DFT results

compound & symmetry & system & method & result \\
\hline
cubic Laves phase NaAu2 & - & in the Au2Bi lattice & PET-MAD-S 1.6 (machine-learned potential) & incompressibility 56 GPa \\
Ge11C & #156 & under biaxial strain of +1.6% in the (0001) plane & GFN1-xTB (tight binding) & theoretical Eg 0.00 eV \\